First-principles data

compound	symmetry	system	functional	remark	result
Cu8HfMg3	P3m1	-	r²SCAN	-	E_f -0.14 eV/atom
FeGaMn	Pnma	(001) face	r²SCAN	-	E_vac − EF 4.18 eV
MgMn2SnO6	R3	-	r2SCAN+U	-	computed smallest valence-to-conduction band separation at the same k-point 0.89 eV
Cr2Ga6Zr3	Pmmn	(012) face	r²SCAN	-	specific surface energy 1.71 J/m2
Cd2SeS	P-4m2	-	HSE06+D3	-	bulk modulus K at the HSE06 level 61 GPa; shear modulus calculated with the HSE06 hybrid functional 16 GPa; HSE06 Young's modulus 44 GPa; Debye sound velocity vD 1.958 km/s; minimum single-crystal shear modulus G_min 8.7 GPa
LiO2Ta	R3m	-	HSE	-	computed Eg 2.70 eV
S2Ti5	C2/c	-	r²SCAN	-	shear modulus 60 GPa; Young modulus 158 GPa
CuGaSnS4	I-4	-	r²SCAN	-	mass density 4.10 g/cc; energy above the lowest-energy combination of other phases 32 meV atom⁻¹; atomization energy per atom 3.70 eV/atom
Au3Pd7	C2/m	(510) face	r²SCAN	-	specific surface energy 1.36 J/m2
Y3Cu9Al2	Immm	(100) surface	r²SCAN	-	E_vac − EF 3.95 eV
In2N4SiZn	I-42m	-	r²SCAN	-	computed Eg 1.28 eV
Al2Ca5O14Si3	P1	-	diffusion Monte Carlo on cohesion (with LDA's fixed nodes)	-	DMC atomization energy per atom 6.21 eV/atom
CaNa4O6U	Fdd2	-	r²SCAN	-	mass density 4.81 g/cc; atomization energy per atom 5.07 eV/atom
HfPRh6Si3	P-6m2	-	derived from VASP (r2SCAN) and from the RPA on formation and cohesion (on r2SCAN's orbitals)	-	abs(ΔEf(RPA) − ΔEf(DFT)) 0.089 eV/atom
LaMn4PrSi4	P4/mmm	-	r²SCAN	4f moments left out	net spin moment 0.00 μB per atom
Mg5Se4S	Immm	-	r²SCAN	-	computed Eg 2.50 eV
Li2CaSiO4 (lithium calcium silicate)	I-42m	(100) face	r²SCAN	-	specific surface energy 1.18 J/m2
In2NdRh	Cmcm	-	r2SCAN, quasi-harmonic to first order	-	c-axis CTE at 300 K (r2SCAN) 16.6 10⁻⁶/K
HfNb2Mo	Immm	(103) surface	r²SCAN	-	specific surface energy 2.48 J/m2
Nb3Co3C	Fd-3m	(110) surface	r²SCAN	-	specific surface energy 2.63 J/m2
Co7Ti	Fm-3m	-	r²SCAN	-	average volume per atom 11.3 Å³/atom
MnPt2Se6	P-31m	-	r²SCAN	-	bulk modulus B0 26 GPa
C2LuNi	Cm	-	r²SCAN	-	bulk modulus B0 176 GPa
AsCl3 (arsenic trichloride)	P212121	(100) face	r2SCAN+rVV10	-	specific surface energy 0.13 J/m2